Computed values

MACE-MPA-0 (machine-learned potential) predicts that orthorhombic CoNiCu2 [Cmmm, no. 65] has a G_H of 67.80 GPa, a Young's modulus (Voigt–Reuss–Hill average) of 178.0 GPa, a Poisson's ratio from the Hill-averaged bulk and shear moduli of 0.312, a longitudinal acoustic velocity (polycrystalline average) of 5.301 km s⁻¹, a polycrystalline transverse sound velocity of 2.768 km s⁻¹ and a θ_D from the mean sound velocity of 408.7 K.
LDA gives trigonal SnBrI [P3m1, no. 156] (using the PbBrI cell parameters) a G_H of 8.25 GPa, a Young's modulus (Voigt–Reuss–Hill average) of 21.04 GPa, a C11 of 32.57 GPa, a C12 of 9.81 GPa and a C13 of 10.24 GPa.
MACE-MPA-0 (machine-learned potential) gives Sr2Ge2As3Cl3 [Cm] (remark: doubtful: it relaxed to a cell whose proportions differ from the given one's by over 8%) a G_H of 3.84 GPa and a Young's modulus (Voigt–Reuss–Hill average) of 10.71 GPa.
PET-OMAD-S (machine-learned potential) gives rhombohedral Li4PdCdGa2 [R3m, no. 160] a G_H of 26.91 GPa, a Young's modulus (Voigt–Reuss–Hill average) of 69.76 GPa, a C11 of 112.7 GPa, a C12 of 37.51 GPa, a C13 of 23.70 GPa and a C33 of 118.2 GPa.
PBE gives trigonal GaAlP2 [P3m1, no. 156] (using the GaAlAs2 cell parameters) a G_H of 42.53 GPa, a Young's modulus (Voigt–Reuss–Hill average) of 96.06 GPa, a C11 of 104.8 GPa, a C12 of 17.27 GPa and a C13 of 7.47 GPa.
MACE-MPA-0 (machine-learned potential) gives tetragonal VZrC2 [P4/mmm, no. 123] (using the HfZrC2 cell parameters) a G_H of 101.5 GPa, a Young's modulus (Voigt–Reuss–Hill average) of 234.0 GPa, a C11 of 246.5 GPa, a C12 of 31.43 GPa, a C13 of 46.01 GPa and a C33 of 274.0 GPa.
rVV10 gives hexagonal PbZnS2 [P63mc, no. 186] a G_H of 16.14 GPa, a Young's modulus (Voigt–Reuss–Hill average) of 43.30 GPa, a C11 of 73.84 GPa, a C12 of 36.88 GPa and a C13 of 25.80 GPa.
PBE gives hexagonal NaBeAs [P63/mmc, no. 194] a G_H of 32.94 GPa, a Young's modulus (Voigt–Reuss–Hill average) of 79.31 GPa, a C11 of 151.8 GPa, a C12 of 33.89 GPa and a C13 of 8.87 GPa.
MACE-MPA-0 (machine-learned potential) gives tetragonal Ta2TiC2Si [I4mm, no. 107] a G_H of 79.92 GPa, a Young's modulus (Voigt–Reuss–Hill average) of 210.7 GPa, a C11 of 355.1 GPa, a C12 of 162.8 GPa, a C13 of 105.2 GPa and a C33 of 298.5 GPa.
PET-MAD-S 1.6 (machine-learned potential) predicts that NbWAl2N4 [P3m1] has a G_H of 116.8 GPa, a Young's modulus (Voigt–Reuss–Hill average) of 300.3 GPa, a C11 of 387.4 GPa, a C12 of 149.1 GPa, a C13 of 126.5 GPa and a C33 of 545.2 GPa.
r2SCAN+rVV10 predicts that rock-salt PbTe [Fm-3m] has a G_H of 27.74 GPa, a Young's modulus (Voigt–Reuss–Hill average) of 69.14 GPa, a C11 of 126.0 GPa, a C12 of 5.08 GPa and a C44 of 15.46 GPa. Experimentally, it has a shear modulus of 22.6 GPa, a Young's modulus of 58 GPa, a C11 of 107.2 GPa (single crystal, 298 K, adiabatic), a C12 of 7.7 GPa (single crystal, 298 K, adiabatic) and a C44 of 13 GPa (rock salt, 300 K).
PET-OMat-S (machine-learned potential) predicts that tetragonal Zn5STe4 [I4/mmm, no. 139] has a G_H of 9.36 GPa, a Young's modulus (Voigt–Reuss–Hill average) of 25.37 GPa, a C11 of 67.29 GPa, a C12 of 31.51 GPa, a C13 of 20.01 GPa and a C33 of 25.34 GPa.
PBE+U+D3(BJ)-ATM gives tetragonal ZrGeO4 [P4/nbm, no. 125] a G_H of 74.20 GPa, a Young's modulus (Voigt–Reuss–Hill average) of 200.3 GPa, a Poisson's ratio from the Hill-averaged bulk and shear moduli of 0.350, a longitudinal acoustic velocity (polycrystalline average) of 7.293 km s⁻¹ and a polycrystalline transverse sound velocity of 3.506 km s⁻¹.
PET-OMAD-S (machine-learned potential) gives tetragonal In2NAs [P-4m2, no. 115] a G_H of 36.07 GPa, a Young's modulus (Voigt–Reuss–Hill average) of 94.54 GPa, a C11 of 150.9 GPa, a C12 of 35.48 GPa, a C13 of 62.23 GPa and a C33 of 126.9 GPa.
MACE-MPA-0 (machine-learned potential) predicts that monoclinic HfZr3O8 [P2, no. 3] has a G_H of 66.37 GPa, a Young's modulus (Voigt–Reuss–Hill average) of 174.3 GPa, a Poisson's ratio from the Hill-averaged bulk and shear moduli of 0.313, a longitudinal acoustic velocity (polycrystalline average) of 6.246 km s⁻¹, a polycrystalline transverse sound velocity of 3.260 km s⁻¹ and a θ_D from the mean sound velocity of 463.5 K.
PET-OMAD-S (machine-learned potential) gives Ta4WNbC6 [P3m1] a G_H of 147.9 GPa, a Young's modulus (Voigt–Reuss–Hill average) of 382.5 GPa, a C11 of 497.1 GPa, a C12 of 190.6 GPa, a C13 of 239.7 GPa and a C33 of 443.5 GPa.